DFT results

crystal; symmetry; system; theory; theoretical density [g/cm^3]; mean nearest-neighbour distance [Å]; shortest Au–neighbor distance in the first coordination shell [Å]; maximum distance from Au to its first-shell neighbors [Å]; perpendicular strain ε⊥ along the (001) normal [%]
AuAgZn2; Fm-3m; +2.4% biaxial strain in the (001) plane; DFT-PBEsol; 11.83; 2.711; 2.711; 2.711; -3.990